monoclinic ZrO2, complex formed by an O vacancy and Ta substituting for Zr, charge +1, on the O site with 4 Zr at 2.15 to 2.27 Å, atom: Ta with 6 O at 1.94 to 2.24 Å, part of the defect by PBEsol ΔSCF on r²SCAN geometries (remark: such values missed their lab check, which had only other elements; the frozen core may make Ta's shifts 10 to 20% too large) => Ta 4f XPS chemical shift vs. Ta on the Zr site (q = +1) -0.93 eV